According to r2SCAN, AlLa₅Si₂O₁₃ (Pm) has an electron band mass of 24.00 mₑ. According to r2SCAN, Li2BaSe2 (I4/mmm) has an electron band mass of 0.58 mₑ. According to r2SCAN, CaBaAs₂O₇ (P1̄) has an electron band mass of 0.52 mₑ. At the r²SCAN+U level, CrMn₅O₈ (C2/m) shows an electron band mass of 1.60 mₑ. According to r²SCAN+rVV10, C₄H₉N₇ (P2₁/m) has an electron band mass of 2.90 mₑ. According to r²SCAN+U+rVV10, VZnKCl₆ (C2/c) has an electron band mass of 31.00 mₑ. According to r²SCAN+rVV10, K3NaMg2Cl8 (P-3m1) has an electron band mass of 0.45 mₑ. At the r2SCAN level, IrCu₆O₈Br (Fm3̄m) shows an electron band mass of 3.50 mₑ. According to r2SCAN, Ti₂In₂O₇ (C2/m) has an electron band mass of 1.50 mₑ. At the r2SCAN level, Mo₂RuSe₄ (P1) shows an electron band mass of 3.10 mₑ. According to r2SCAN, SnNa₂O₃ (C2/m) has an electron band mass of 0.36 mₑ. At the r²SCAN+rVV10 level, UMgBa₃S₆ (R3̄c) shows an electron band mass of 11.00 mₑ.